DFT results

| Compound | Space group | Case | Theory | Remark | Result |
|---|---|---|---|---|---|
| ordered AlP0.5As0.5 | #160 | neutral aluminum vacancy (next to 1 As and 3 P), 28-atom cell | HSE06+D3(BJ) | - | calculated max. energy gap near EF 1.360 eV; calculated gap between the highest occupied and lowest unoccupied levels 0.301 eV; max. atomic spin moment ms 0.271 Bohr magnetons |
| TiZrBa2O6 | #99 | - | GGA-PBE | - | calculated density 5.947 g cm⁻³; nearest-neighbor distance averaged over all atoms 2.154 Å; length of lattice vector a 5.797 Å; c-axis length 4.235 Å; mean nearest-neighbour (NN) distance of barium for a coordination number of 4 2.875 Å |
| 3R-NbS2 | R3m | sheet, 1 layer | DFT-LDA | - | DOS within ~0.2 eV of EF 0.847 states/eV per atom |
| ordered Sb2Se1.5Te1.5 | #6 | freestanding sheet, 3 layers | PBE+D3 | doubtful | ionization energy 5.17 eV |